Computed values

r2SCAN+D3(BJ) run on trigonal Cd₃HgS₂Te₂(11-20) in P3m1, no. 156, film thickness 4.4 Å finished: valence band maximum below the vacuum level = 5.9 eV